DFT results

With r2SCAN, we obtain for Rb3IrO6 (space group P4/mnc) an atomic volume of 18.5 Å3/atom.

Calculations on Ta3NbOs2 (space group Cmmm) with r2SCAN yield an atomic volume of 16.4 Å3/atom.

With r2SCAN, we obtain for tetragonal RhCoSi (space group P4/nmm) a Si-site V_zz of -1.98 ×10²¹ V/m² and a η_Q(Si) of 0.08.

Calculations on rhombohedral SnCr2MnO6 (space group R3) with r2SCAN+U yield a manganese site moment of -4.15 μB.

Calculations on Tm2CdGe2 (space group P4/mbm) with r2SCAN yield a bulk modulus of 85 GPa.

Calculations on Rb4TlZn3F12 (space group Im-3m) with r2SCAN yield a net magnetization of 0.00 Bohr magnetons per atom.

With r2SCAN, we obtain for LaPdCuAs2 (space group I-4m2) a Cu quadrupolar coupling magnitude of 4.96 MHz, a max. NQR freq. (Cu) of 2.48 MHz, an As-site V_zz of 14.7 ×10²¹ V/m², a η_Q(As) of 0.03, an As quadrupolar coupling magnitude of 110 MHz and a max. NQR freq. (As) of 55.3 MHz.

Calculations on orthorhombic AgYSrSeS2 (space group Cmcm) with r2SCAN yield a mean Bader basin volume V_Bader of Ag of 19.4 Å^3, a mean Bader basin volume V_Bader of Sr of 19.6 Å^3, a mean Bader basin volume V_Bader of Y of 14.8 Å^3, a mean Bader basin volume V_Bader of Se of 30.6 Å^3 and a mean Bader basin volume V_Bader of S of 31.0 Å^3.

Calculations on trigonal IrMnAgCl6 (space group P-31c) with HSE06 yield a theoretical minimum direct band gap of 3.30 eV and a theoretical band-gap energy (incl. SOC) of 3.16 eV.

With HSE06, we obtain for Fe2PdI8 (space group C2/m) a size of the largest magnetic moment inside any iron atomic sphere of 3.84 μB and a size of the largest magnetic moment inside any iodine atomic sphere of 0.15 μB.

Calculations on Pd3Au2Zn (space group Cmmm) with r2SCAN yield an electronic density of states at the Fermi level N(E_F) of 0.19 per eV per atom.

Calculations on orthorhombic Fr2Se3 (space group Cmc21) with r2SCAN+rVV10 yield a m_e* of 0.51 m₀.

With r2SCAN, we obtain for SrInSi (space group P63/mmc) a maximum ρλ over the transport axes of 50.5 ×10⁻¹⁶ Ω m².

With r2SCAN, we obtain for Ti6Pb2O (space group P-3m1) a density of states at the Fermi level with spin-orbit coupling of 0.75 per eV per atom.

With r2SCAN, we obtain for tetragonal PaRb3F8 (space group I4/mmm) a hole effective mass m_h* in the (001) plane of 24 m₀.

With r2SCAN+U, we obtain for trigonal InNiTlF6 (space group P312) a Weiss temperature of -0.99 K.